{"formula": "hexagonal MoPb2", "sg": "P6222, hexagonal", "xc": "DFT (LDA)", "volume [Å³ per atom]": 21.0}